Computed values

With DFT (r2SCAN), we obtain for cubic Ni₃AuN in #221 a colour CIELAB (a*) of -2.